Formula  Space group  Case  Theory  Result
HgTe  P6₃/mmc  -  HSE06 hybrid DFT  density of states within about 0.2 eV of the Fermi level 0.458 states/eV per atom
Ga₄InCu₂  C2/m  +3% biaxial strain in (100), no Poisson relaxation  DFT (PBEsol)  density of states within about 0.2 eV of the Fermi level 0.368 states/eV per atom; mean in-plane stress, positive in tension 3.932 GPa
ScPS2  C2/c  -  HSE06 hybrid DFT  density of states within about 0.2 eV of the Fermi level 0.336 states/eV per atom
CoV₅  Cmmm  -  r2SCAN meta-GGA  density of states within about 0.2 eV of the Fermi level 0.867 states/eV per atom
NbTaCr₂C₄  P2/m  -  r2SCAN meta-GGA  density of states within about 0.2 eV of the Fermi level 0.368 states/eV per atom; spin polarisation near the Fermi level 31.20 %; shear modulus (Hill average) 197.9 GPa; Young's modulus (Hill average) 475.0 GPa; largest spin moment on one atom 2.273 μB; Poisson's ratio (Hill average) 0.200
Al₃Nb₄  P6/mmm  -  mBEEF  density of states within about 0.2 eV of the Fermi level 0.854 states/eV per atom
Nb₂Ti₃C₄  C2/m  (010) biaxial strain, ε = -1.2%  DFT (PBEsol)  density of states within about 0.2 eV of the Fermi level 0.349 states/eV per atom; energy relative to the unstrained cell 6.180 meV/atom; mean in-plane stress, positive in tension -6.617 GPa
Sn₂GaAu₂  Cmc2₁  -  v2-sregTM  density of states within about 0.2 eV of the Fermi level 0.257 states/eV per atom
D03 SnCu₃  -  at 16 GPa  AM05  density of states within about 0.2 eV of the Fermi level 0.192 states/eV per atom; mean Fermi velocity 13.09 10⁵ m/s
SnFe₆Si  P4/mmm  without spin polarization  DFT (PBEsol)  density of states within about 0.2 eV of the Fermi level 2.000 states/eV per atom; energy relative to the ferromagnetic start 215.0 meV per Fe atom
KReBr6  R-3  -2% biaxial strain in the (0001) plane  r2SCAN meta-GGA  density of states within about 0.2 eV of the Fermi level 0.519 states/eV per atom; spin polarisation near the Fermi level 99.98 %; largest spin moment on one atom 1.792 μB; energy relative to the unstrained cell 2.489 meV/atom; mean in-plane stress, positive in tension -0.544 GPa
AgAu  Pm3̄m  -  r2SCAN meta-GGA  density of states within about 0.2 eV of the Fermi level 0.264 states/eV per atom; energy relative to the I41/amd structure 47.55 meV/atom
GaCu₃  Fm3̄m  -  WC  density of states within about 0.2 eV of the Fermi level 0.267 states/eV per atom; mean Fermi velocity 11.82 10⁵ m/s
Ni₄LaCaAs₄  P4/mmm  -  r2SCAN meta-GGA  density of states within about 0.2 eV of the Fermi level 0.521 states/eV per atom; shear modulus (Hill average) 43.07 GPa; Young's modulus (Hill average) 112.6 GPa; elastic constant C11 194.2 GPa; elastic constant C12 39.77 GPa; elastic constant C13 79.67 GPa
Cu₄SrSb₄  I4/m  at the lattice parameters of SrAu₄Sb₄  HSE06 hybrid DFT  density of states within about 0.2 eV of the Fermi level 0.190 states/eV per atom
Ga₆Zr  Fm3̄m  -  r2SCAN meta-GGA  density of states within about 0.2 eV of the Fermi level 0.432 states/eV per atom